First-principles data

With r2SCAN+rVV10, we obtain for LiGeSbSe3 (space group P21/c) a m_h* along the lightest direction of 0.27 m_e, a maximum eigenvalue of the hole effective-mass tensor of 1.14 m_e, an energy separation between the VBM and the opposite-spin valence band edge of 0.00 eV and a VB1–VB2 splitting at the VBM of 0.21 eV.
With r2SCAN+rVV10, we obtain for AuLaBaS3 (space group Cmcm, No. 63) a m_h* along the lightest direction of 0.52 m_e, a maximum eigenvalue of the hole effective-mass tensor of 1.72 m_e, an energy separation between the VBM and the opposite-spin valence band edge of 0.00 eV and a VB1–VB2 splitting at the VBM of 0.14 eV.